Simulation summary

## rhombohedral Rb2Hg(SeO3)2 (R-3m, no. 166)
r²SCAN results
maximum phonon wavenumber: 808 1/cm
phonon band center: 274 1/cm
Θ_D from the first moment of the phonon DOS: 525 K
largest frequency gap in the phonon band structure: 203 1/cm
vibrational zero-point energy: 50.9 meV/atom
gravimetric heat capacity at constant volume (298 K): 0.362 kJ/(kg K)